* CH3C(C)CHC(CH2)CH2* + O* -> CH3C(C)CC(CH2)CH2* + OH* on Ru (10-15): optB88-vdW//rev-vdW-DF2 (remark: the same calculation in rev-vdW-DF2 missed its lab check) activation barrier from the separately adsorbed reactants 1.63 eV
* the reaction acac* + CH3OH* → Hacac* + CH3O* on Rh(111), Hacac: acetylacetone (enol), acac: acetylacetonate: r2SCAN+rVV10//rev-vdW-DF2 (remark: the same calculation in rev-vdW-DF2 missed its lab check; a lower minimum lies just before the saddle; the slab's lower magnetic state isn't used) activation barrier from the separately adsorbed reactants 0.20 eV
* CH3CCH* + O* -> CH2CCH* + OH* on Mo (110): optB88-vdW//rev-vdW-DF2 (remark: the same calculation in rev-vdW-DF2 missed its lab check) activation barrier from the separately adsorbed reactants 1.81 eV
* the reaction CH3NC(CH3)NC* + O* → CH2NC(CH3)NC* + OH* on Ir(111): r2SCAN+rVV10//rev-vdW-DF2 (remark: the same calculation in rev-vdW-DF2 missed its lab check) activation barrier from the separately adsorbed reactants 1.21 eV